Computed values

PBE predicts that MgZn3O4 (I-42m) (remark: doubtful) has a static k value of 9.0.
PBE predicts that HfWO5 (I4mm) (at 2.5 GPa) has a (V − V<sub>0</sub>)/V<sub>0</sub> of -1.939 %.
PET-MAD-S 1.6 (machine-learned potential) gives LaAgAl3 (I4mm) a lowest optical-branch frequency at the BZ center (negative for an imaginary mode) of 81.31 cm⁻¹.
WC predicts that MgH<sub>4</sub>O<sub>2</sub>Cl<sub>2</sub> (C2/m, no. 12) (+1.12% shear deformation between [001] and [010]) has a theoretical E<sub>g</sub>^dir of 5.522 eV.